First-principles data

We ran DFT (r2SCAN) on Co$_{3}$PtRh$_{2}$ in Cmcm, orthorhombic and found that its calculated E$_{g}$ is 0.00 eV.

Measurements on YScO3 (phase not stated) find a band gap of 5.8 eV (film, co-sputtered on Ge). When YScO3 in P63cm is calculated with hybrid DFT (HSE06), the calculated E$_{g}$ is 4.87 eV.

When tetragonal spinel MnO$_{4}$V$_{2}$ in I4$_{1}$/amd, tetragonal is calculated with hybrid DFT (HSE06), the calculated E$_{g}$ is 2.80 eV.

Experiment gives SbAsS3 (amorphous) an optical gap of 1.93 eV (film, 298 K, indirect allowed Tauc fit, as-prepared, optical transmission). We ran hybrid DFT (HSE06) on SbAsS3 in P21/c and found that its calculated E$_{g}$ is 2.68 eV.

We ran DFT (r2SCAN) on Al$_{2}$Mn$_{5}$Si$_{3}$ in P4/nmm, tetragonal and found that its calculated E$_{g}$ is 0.00 eV.

We ran hybrid DFT (HSE06) on BiInS$_{2}$ in P2$_{1}$/m, monoclinic and found that its calculated E$_{g}$ is 0.00 eV.

We ran hybrid DFT (HSE06) on B$_{2}$GaO$_{6}$Y in C2, monoclinic and found that its calculated E$_{g}$ is 6.09 eV.

We ran hybrid DFT (HSE06) on Al$_{3}$C$_{3}$Sc in Pnma, orthorhombic and found that its calculated E$_{g}$ is 0.88 eV.

We ran hybrid DFT (HSE06) on Ge in P43212 and found that its calculated E$_{g}$ is 0.94 eV.

When FeGe$_{2}$Mn in P6/mmm, hexagonal is calculated with DFT (r2SCAN), the calculated E$_{g}$ is 0.00 eV.

When Ge$_{2}$O$_{5}$W in P$\bar{1}$, triclinic is calculated with DFT (r2SCAN), the calculated E$_{g}$ is 0.39 eV.

We ran DFT (r2SCAN) on Sc2FeNi4AlB2 in P4/mbm and found that its calculated E$_{g}$ is 0.00 eV.

We ran r2SCAN+U+rVV10 on BiNi$_{3}$O$_{6}$ in R$\bar{3}$, rhombohedral and found that its calculated E$_{g}$ is 0.15 eV.

We ran DFT (r2SCAN) on CoPSe in Pmn21 and found that its calculated E$_{g}$ is 0.00 eV.

We ran hybrid DFT (HSE06) on Li6AlCl9 in P-31m, No. 162 and found that its calculated E$_{g}$ is 6.33 eV.

We ran hybrid DFT (HSE06) on Fe$_{2}$Mg$_{8}$O$_{11}$ in P$\bar{1}$, triclinic and found that its calculated E$_{g}$ is 3.43 eV.

When Li$_{3}$MoN$_{3}$ in Cc, monoclinic is calculated with r2SCANh, the calculated E$_{g}$ is 3.32 eV.

When Ga$_{3}$O$_{6}$Zr in C2/m, monoclinic is calculated with DFT (r2SCAN), the calculated E$_{g}$ is 2.96 eV.

When AsCs$_{3}$F$_{9}$InMn$_{3}$ in P$\bar{4}$2$_{1}$m, tetragonal is calculated with hybrid DFT (HSE06), the calculated E$_{g}$ is 1.87 eV.

We ran r2SCAN+rVV10 on AuRuF7 in C2/c and found that its calculated E$_{g}$ is 1.07 eV.

We ran DFT (r2SCAN) on BaHfSnTe5 in P1, No. 1 and found that its calculated E$_{g}$ is 0.00 eV.

When Al$_{4}$LaSi$_{3}$ in P2$_{1}$/c, monoclinic is calculated with DFT (r2SCAN), the calculated E$_{g}$ is 0.00 eV.

When MgTe (phase not stated) is measured, the band gap is 3.6 eV. We ran evGW0 on MgTe in P6$_{3}$/mmc, hexagonal and found that its calculated E$_{g}$ is 2.29 eV.

We ran r2SCAN+rVV10 on AuF$_{2}$Sb in I4/mcm, tetragonal and found that its calculated E$_{g}$ is 0.91 eV.

When La$_{2}$NiS$_{5}$Zn in I4/mmm, tetragonal is calculated with r2SCAN+rVV10, the calculated E$_{g}$ is 0.00 eV.

We ran DFT (r2SCAN) on Ca2WAl in Pmma and found that its calculated E$_{g}$ is 0.00 eV.

We ran DFT (r2SCAN) on Br$_{8}$Gd$_{4}$H$_{3}$K in Pmm2, orthorhombic and found that its calculated E$_{g}$ is 0.28 eV.

We ran hybrid DFT (HSE06) on Sr2YbTaO6 in P21/c and found that its calculated E$_{g}$ is 5.15 eV.

We ran hybrid DFT (HSE06) on As$_{8}$Ga$_{9}$N in P1, triclinic and found that its calculated E$_{g}$ is 0.73 eV.

When AgMoSSb in P6$_{3}$mc, hexagonal is calculated with hybrid DFT (HSE06), the calculated E$_{g}$ is 0.63 eV.

We ran r2SCAN+rVV10 on Br$_{6}$Co$_{2}$Sn in I4mm, tetragonal and found that its calculated E$_{g}$ is 1.38 eV.

When Co$_{2}$IrSb in I$\bar{4}$m2, tetragonal is calculated with DFT (r2SCAN), the calculated E$_{g}$ is 0.00 eV.